Within DFT (r2SCAN), Ge2NbN4 [P63/mmc, hexagonal] (remark: only rough, in a semimetal) is found to have a ratio of the second-greatest to the greatest of the three principal plasma energies of 1.
Pd2Ga [Pnma] was studied in DFT (r2SCAN), where its ratio of the second-greatest to the greatest of the three principal plasma energies equals 0.89, its share of sunlight that a flat surface absorbs equals 37 %, its transmittance of daylight through a film 10 nm thick equals 27 %, its plasmonic quality −ε1/ε2 at 300 nm equals 0.01, its reflectance at 300 nm equals 36 % and its contrast of the reflectance between polarisations at 300 nm equals 5 points.